| compound | symmetry | system | theory | energy of a vacancy of Se in a face [eV] |
|---|---|---|---|---|
| ScGaHfSe4 | No. 11 | element: Se | r2SCAN+rVV10 | 4.07 |